DFT (r2SCAN) run on triclinic In4RbKCs2O4 [P1] finished: mean electron mass = 0.49 m_e